{"compound": "VS₂", "space_group": "P3̄m1", "system": "isolated sheet, 4 layers", "method": "r2SCAN+D3(BJ)", "E_vac − EF [eV]": 5.64}
{"compound": "IrAl", "system": "(110)-oriented slab, about 11 Å thick, with W for the outermost Al", "method": "DFT-r2SCAN", "E_vac − EF [eV]": 4.96}